Calculations on the decomposition of (CH3)3CNH2* to CH3C(CH2)(CH3)NH2* + H* over Ru(0001) in the presence of coadsorbed cyclopentadienyl (Cp) at 1.9 nm⁻² (1.59 nm² cell) with harmonic transition-state theory on optB88-vdW//rev-vdW-DF2 (remark: the same calculation in rev-vdW-DF2 missed its lab check on clean surfaces' barriers; any barrier to entering the layer is left out; may be too fast, as any rise to the separated fragments isn't counted) yield a log10 of the reaction probability per collision from the gas (300 °C, if the layer doesn't block it) of -1.0.
With r²SCAN, we obtain for an In atom (bonded to 5 O; to 6 O without the defect; 2.12 Å from the defect) at an O vacancy with one H 2.1 Å away (charge -1; as H on metal; the missing O was bonded to 3 In and 1 Zn; the metals nearest to the vacant site are Zn at 1.7 Å, In at 1.7 Å, In at 2.1 Å, In at 2.6 Å and Zn at 3.6 Å) in amorphous 2:1:2 indium-gallium-zinc oxide (remark: such values missed their lab check, which had only other elements; a learned potential made the glass; it may ionize in a larger cell; metals trap two of the electrons, and in HSE06 such forms are almost never as stable as charge +1) a quadrupole coupling C_Q of ¹¹⁵In of 193 MHz and a field-gradient asymmetry η of 0.33.
With LAK on r²SCAN geometries, we obtain for AlSb (space group F-43m) doped with 5.4×10²⁰ cm⁻³ Mg occupying 3.12% of the Al sublattice (periodic array of neutral dopants, at the undoped r2SCAN+rVV10 lattice, no spin-orbit coupling) (remark: not checked against measurements) a shift of the valence band edge on doping (aligned at the host's cores) of 0.071 eV, a spectral weight kept by the valence band edge of 96 %, a share of the valence band edge on Mg of 0.5 %, a shift of the conduction band edge on doping (aligned at the host's cores) of 0.045 eV, a spectral weight kept by the conduction band edge of 98 % and a share of the conduction band edge on Mg of 0.3 %.
Calculations on Si2H6* dissociation to SiH3SiH2* + H* over Si-precovered, Si-terminated TaSi2(10-12) (11.8 adatoms/nm²) (1.53 nm² cell) with rev-vdW-DF2 (remark: not checked against measurements) yield a reaction energy (each species adsorbed separately) of -1.18 eV.
Calculations on a Si vacancy with N in place of C beside it near the interface of SiO2 on the polar faces of 4H-SiC (3.2 Å into the 4H-SiC from interface 1, the Si face, (0001), of 4H-SiC against SiO2) with HSE06 (remark: one site in one model) yield a net spin moment (charge state -1) of 2 μB and a largest Hirshfeld spin of one atom, on C (charge state -1) of 0.56 μB.
With PBEsol on HSE06 geometries, we obtain for a La_Hf-W_Hf pair in ordered Hf0.5Zr0.5O2 (No. 7) (polar orthorhombic phase, Hf and Zr in alternate (001) planes, charge -1, spin 1, about C1 symmetry, nucleus: Hf with 7 O at 2.04 to 2.24 Å, 3.46 Å from the atom with the most spin) (remark: hardly checked against measurements for such a metal; the isotropic part lacks core polarization) an isotropic ¹⁷⁷Hf hyperfine coupling a of 8.26 MHz and an axial ¹⁷⁷Hf hyperfine coupling b (A∥ = a + 2b) of 0.32 MHz.
Calculations on a N_O-Y_Ti pair in anatase titanium(IV) oxide (No. 141) (charge -1, spin 1/2, about C2v symmetry, nucleus: Y with 5 O at 2.12 to 2.24 Å and 1 N at 2.34 Å, part of the defect, 2.34 Å from the atom with the most spin) with HSE06 (remark: this charge is never the stable one; the isotropic part lacks core polarization) yield a principal ⁸⁹Y hyperfine value (smallest in size) of 1.31 MHz, a principal ⁸⁹Y hyperfine value (middle in size) of 3.50 MHz and a principal ⁸⁹Y hyperfine value (largest in size) of 3.73 MHz.
With LAK with a full core hole on r²SCAN geometries, we obtain for an O atom (neighbours Ga at 1.86 Å (which has 4 O), Ga at 1.86 Å (4 O), Ga at 1.95 Å (5 O)) in a-Ga-Zn-O (cation ratio Ga:Zn = 5:1) (defect-free, quenched sample 4, rearranged to a lower form, 1 eV broadening, energy scale calibrated to ZnO's measured peak) (remark: not checked against measurements; a learned potential made the glass) a peak cross-section of the O K-edge absorption (1st of 5 peaks) of 1.06 Mb, a peak cross-section of the O K-edge absorption (2nd of 5 peaks) of 0.91 Mb, a peak cross-section of the O K-edge absorption (3rd of 5 peaks) of 0.91 Mb, a peak cross-section of the O K-edge absorption (4th of 5 peaks) of 0.40 Mb and a peak cross-section of the O K-edge absorption (5th of 5 peaks) of 0.41 Mb.
With transition-state theory with Eckart tunneling on r²SCAN-D4//ωB97X-D3(BJ), we obtain for the gas-phase abstraction Co(Me-amd)2 + CH3 → Co(CH3NC(CH3)NCH2)(Me-amd) + CH4 (Me-amd: N,N'-dimethylacetamidinate) (remark: not checked against measurements) a log10 of the rate constant in cm³ molecule⁻¹ s⁻¹ (100 °C, high-pressure limit) of -15.0, a log10 of the rate constant in cm³ molecule⁻¹ s⁻¹ (200 °C, high-pressure limit) of -14.8, a log10 of the rate constant in cm³ molecule⁻¹ s⁻¹ (300 °C, high-pressure limit) of -14.6 and a log10 of the rate constant in cm³ molecule⁻¹ s⁻¹ (400 °C, high-pressure limit) of -14.4.
With r²SCAN on HSE06 geometries, we obtain for a Sc_Mg-V_Mg pair in magnesium monoxide (charge +1, spin 1, about C2v symmetry, nucleus: O with 5 Mg at 2.12 to 2.23 Å, with the most spin, mean of 2 alike) (remark: HSE06, which gave the structure, may spread the hole too far) a quadrupole coupling eQVzz/h of ¹⁷O of -10.7 MHz and a net spin on the atom (in its Voronoi cell) of 0.603 electrons.
With HSE06 on r²SCAN geometries, we obtain for an O atom (bonded to 4 In at 2.23 to 2.30 Å) in amorphous 3:1:1 indium-gallium-zinc oxide (defect-free, quenched sample 7) (remark: such values missed their lab check; a learned potential made the glass) a quadrupole coupling C_Q of ¹⁷O of 2.73 MHz.
Calculations on the etch step (*Si)2(*SiH)SiBr + Br2(g) → (*Si)2SiBr2 + *SiHBr (Br2 breaking the Si-Si dimer bond) on H-Si(100) surface (2×1, 1 H on each dimer atom) (1.18 nm² cell) with rev-vdW-DF2//r²SCAN+rVV10 (remark: r2SCAN+rVV10 missed its lab check on barriers; a lower path may exist; for an etchant aimed at that atom, though a free one may go elsewhere; the molecule's second half may instead land elsewhere or escape) yield a reverse barrier of 2.17 eV.
Calculations on a substitutional vanadium impurity at the Zr site in baddeleyite (zirconium(IV) oxide) (charge 0, spin 1/2, about C1 symmetry, nucleus: Zr with 7 O at 2.07 to 2.28 Å, 3.31 Å from the atom with the most spin) with HSE06 (remark: not checked against measurements) yield a quadrupole coupling eQVzz/h of ⁹¹Zr of -29.5 MHz and a field-gradient asymmetry η of 0.13.
Calculations on H interstitial in amorphous In-Sn-O (In:Sn = 9:1) with DD-PBE0 (remark: a learned potential made the glass; leaves out levels buried in the valence band) yield a standard deviation over sites of the filled Kohn-Sham level of H (charge -1) of 0.22 eV.
Calculations on Al diffusion along the coincidence interface of Cu(111) with Al-terminated α-Al2O3(0001) (matched at 13:4 surface cells, rotated by 13.9°, Al2O3 strained by -4.2% and -4.2%) with RPBE (remark: the same calculation in r2SCAN missed its lab check; an idealized interface; the cell's two interfaces act on each other across the thin layer) yield an energy of the substitutional Al above the most stable state of Al there of 0.21 eV and an energy of the Al interstitial or interstitialcy above the most stable state of Al there of 0.97 eV.
With r²SCAN on HSE06 geometries, we obtain for Fe_Hf in hafnium(IV) silicate (No. 141) (charge -1, spin 5/2, about D2d symmetry, nucleus: Si with 4 O at 1.61 to 1.64 Å, 2.99 Å from the atom with the most spin, mean of 2 alike) (remark: the isotropic part lacks core polarization) an isotropic ²⁹Si hyperfine coupling a of 1.43 MHz and an axial ²⁹Si hyperfine coupling b (A∥ = a + 2b) of -0.50 MHz.